With HSE06, we obtain for the K_{In} defect in IGZO [R3m, no. 160] a displacement of K from the lattice site in charge state 0 of 0.22 Å.